DFT results

formula  case  theory  remark  water coverage [H2O per nm²]
Pca2_1-phase HfO2(110)  polar axis c, with water at a chemical potential of -1.5 eV from a free molecule's energy at 0 K, lowest termination found  r²SCAN+rVV10  not checked against measurements  5.5